Simulation summary

Within PBEsol ΔSCF on r2SCAN+rVV10 geometries, a surface Hf atom (bonded to 6 O, and to Cl of the adsorbate; 1.1 Å below the adsorbate-free surface's top heavy atom) beside intact adsorbed TiCl4 on bare monoclinic HfO2(001) (coverage 0.95 per nm²) (remark: its lab check passed, but had no case like this; the surface is metastable, as it has a lower form; at best metastable, as a reacted form is lower; less sure for a transition metal in a compound) is found to have a XPS chemical shift of Hf 4f7/2 from the substrate component of 0.40 eV.